Calculated properties

With DFT (r2SCAN), we obtain for cubic Cl6FeFr2Na (Fm-3m) a ΔE_f of -1.8 eV atom⁻¹.

Calculations on the (100) surface of KPbF2Br (Cmcm) (5.9 Å film) with DFT (PBEsol) yield an E_vac − E_CBM of 2.6 eV.

Calculations on a neutral yttrium-on-palladium antisite in hexagonal Ag2Pd3Y3 (P63/mcm) (32-atom simulation cell) with DFT (PBEsol) yield a density of states within about 0.4 eV of the Fermi energy of 0.642 states/eV per atom.

Calculations on hexagonal Al6Co2Cu2Hf6PdRh (P-6) with DFT (PBEsol) yield a ΔE_f of -0.6 eV atom⁻¹.

With rev-vdW-DF2, we obtain for iodine substituting for tellurium (site 1 of 6) in monoclinic In3SbTe6 (P21/m) (on 1 of 24 sublattice sites) (remark: doubtful: it includes the strain energy of another functional's geometry) a substitution energy of -0.2 eV.

With hybrid DFT (HSE06), we obtain for the monoclinic Ag4La5(010) surface (C2/m) (4.0 Å slab) a theoretical VBM–CBM gap of 0.0 eV.

With MACE-MPA-0 (machine-learned potential), we obtain for tetragonal CoFe2MnNi2 (P4/mmm) a volume per atom of 12 Å3/atom.

With hybrid DFT (HSE06), we obtain for a (100)-cut slab of Cu5NiPt4 (around 13 Å in thickness, indices relative to the ordered structure's axes, outermost Cu exchanged for Ag) a theoretical VBM–CBM gap of 0.0 eV.

Calculations on tellurium substituting for phosphorus (next to 4 Al) in trigonal Al5GaN3P3 (P3m1) (on 1 of 12 sublattice sites) with SevenNet-0+D3(BJ) (machine-learned potential) yield a substitution energy of 0.9 eV.

Calculations on a neutral Se-on-S antisite (site 3 of 4) in Cd8S4SeTe3 (P1) (32-atom cell, from the pure elements) with DFT (PBEsol) yield a formation enthalpy of 0.1 eV.

With OFR2, we obtain for a neutral F vacancy (site 4 of 4) in GaF3 (Cmcm) (24-atom cell) a theoretical widest DOS gap near the Fermi level E_F of 3.366 eV and a theoretical gap between the highest occupied and lowest unoccupied levels of 0.255 eV. In the lab, undoped GaF3 (R-3c) shows a band gap of 9.8 eV.

Calculations on lutetium substituting for indium in zinc-blende InP (on 1 of 16 sublattice sites) with DFT (PBEsol) yield a substitution energy of -1.2 eV.